Computed values

Q: What does r²SCAN give for tetragonal NbMoCr2C2 (110) (space group P4mm) (d_slab = 8.6 Å)?
A: The work function is 4.56 eV.

Task: estimate the HISS result for cubic Rh2NiAl (110) (space group Fm-3m) (d_slab = 4.2 Å).
Answer: work function 4.64 eV

Task: estimate the PBEsol result for cubic ZrCoNiSn (110) (space group F-43m) (d_slab = 6.6 Å).
Answer: work function 3.99 eV

Task: estimate the TM result for orthorhombic VIr2Al8 (001) (space group Immm) (d_slab = 16.6 Å).
Answer: work function 4.69 eV

Q: What does AM05 give for the (110) surface of Sr2Ca (space group I4/mmm) (8.7 Å film)?
A: The work function is 0.97 eV.

Task: estimate the v2-sregTM result for the (110) surface of Ti2W (space group I4/mmm) (9.0 Å film).
Answer: work function 4.72 eV

Task: estimate the r2SCAN+rVV10 result for monoclinic Sc2InN3 (010) (space group C2/c) (d_slab = 4.8 Å).
Answer: work function 4.29 eV

Task: estimate the r²SCAN result for the (001) surface of InSn (space group Pmmn) (6.7 Å film) (remark: doubtful).
Answer: work function 4.36 eV

Task: estimate the LDA result for the (100) surface of Ga8Al3 (space group C2/m) (8.5 Å film) (remark: doubtful: the cells may differ in a second way, such as a distortion that only some of them made, so their differences needn't come from the stated change).
Answer: work function 4.48 eV

Task: estimate the r²SCAN result for monoclinic Ag4Zn (001) (space group C2/m) (d_slab = 9.0 Å).
Answer: work function 4.05 eV

Task: estimate the HSE06 result for the (001) surface of Ru4Ni3 (space group C2/m) (22.8 Å film).
Answer: work function 4.76 eV

Task: estimate the PBEsol result for hexagonal Mg3Hf3Zr (0001) (space group P6_3/m) (d_slab = 9.9 Å).
Answer: work function 4.08 eV

Task: estimate the PBEsol result for orthorhombic Pd3Au3Cu2 (100) (space group Immm) (d_slab = 3.9 Å).
Answer: work function 5.16 eV

Task: estimate the HSE06 result for the (11-20) surface of NiAgCu2 (space group R-3m) (6.6 Å film).
Answer: work function 4.15 eV

Task: estimate the r²SCAN result for orthorhombic YAu (100) (space group Cmcm) (d_slab = 9.2 Å).
Answer: work function 3.18 eV

Task: estimate the PBEsol result for a zinc-on-indium substitution in a sheet of InSbGeTe4 (on 1 of 4 sublattice sites) (remark: doubtful).
Answer: work function 4.80 eV

Task: estimate the HISS result for the (101) surface of MnFe2Ni3 (space group P4/nmm) (9.9 Å film) (remark: doubtful).
Answer: work function 3.97 eV

Q: What does HSE06 give for hexagonal BaMo3Te3 (0001) (space group P6_3/m) (d_slab = 9.1 Å)?
A: The work function is 3.26 eV.

Q: What does HSEsol give for trigonal WMoRu6 (10-11) (space group P-3m1) (d_slab = 8.3 Å)?
A: The work function is 4.86 eV.

Q: What does HSE06 give for a (110) film of MgTaPt2 (about 12 Å thick, with Cd for the outermost Mg)?
A: The work function is 4.65 eV.

Task: estimate the rev-vdW-DF2 result for trigonal NiCuAl4 (10-10) (space group P-3m1) (d_slab = 9.8 Å).
Answer: work function 4.27 eV

Q: What does HSE06 give for the (110) surface of Sc8AgGa2 (space group C2/m) (4.4 Å film)?
A: The work function is 3.11 eV.

Q: What does HSEsol give for a titanium-on-vanadium substitution (13-fold site) in a sheet of V3S2 (dopant: Ti, 6.67%) (remark: doubtful)?
A: The work function is 4.27 eV.

Q: What does HISS give for orthorhombic BaPtZn3 (010) (space group Cmc2_1) (d_slab = 6.0 Å)?
A: The work function is 2.70 eV.

Q: What does HSE06 give for orthorhombic FePt3Ni4 (010) (space group Immm) (d_slab = 7.5 Å) (remark: doubtful)?
A: The work function is 4.59 eV.

Task: estimate the HSE06 result for cubic Mg2ScPd (110) (space group F-43m) (d_slab = 7.1 Å).
Answer: work function 3.74 eV

Task: estimate the EV93 result for a (110) film of Au8Sb (about 13 Å thick, with Ag for the outermost Au).
Answer: work function 3.65 eV

Q: What does PBEsol give for tetragonal Ta2Al (101) (space group I4/mcm) (d_slab = 13.9 Å)?
A: The work function is 4.22 eV.

Q: What does PBEsol give for orthorhombic MnVSb2O8 (100) (space group Cmmm) (d_slab = 9.7 Å)?
A: The work function is 5.85 eV.

Q: What does r²SCAN give for the (001) surface of CoNi2Sn4 (space group C2/m) (15.0 Å film)?
A: The work function is 4.15 eV.

Task: estimate the r²SCAN result for orthorhombic CoNiGe (110) (space group Pmc2_1) (d_slab = 10.0 Å).
Answer: work function 4.77 eV

Task: estimate the HSE06 result for tetragonal MgSc2Zn (110) (space group P4mm) (d_slab = 11.1 Å).
Answer: work function 3.31 eV